Calculated properties

N1 Ta1 [P-62m, #189], cleavage on the (10-11) plane, ε-phase structure, cut between atomic planes 0.53 Å apart, with N outermost on both sides; r²SCAN (remark: r2SCAN probably overstates the clean faces' magnetism); rigid decohesion energy at an opening of 0.15 Å: 0.257 J m-2; rigid decohesion energy at an opening of 0.3 Å: 0.844 J m-2; rigid decohesion energy at an opening of 0.45 Å: 1.564 J m-2; rigid decohesion energy at an opening of 0.6 Å: 2.293 J m-2; rigid decohesion energy at an opening of 0.8 Å: 3.172 J m-2; rigid decohesion energy at an opening of 1.05 Å: 4.041 J m-2
SiC [P63mc], 6H polytype, in tension along [0001], other stresses relaxed; GGA-PBEsol (remark: the same calculation in r2SCAN missed its lab check); ideal tensile strength (first maximum of the true stress): 48.2 GPa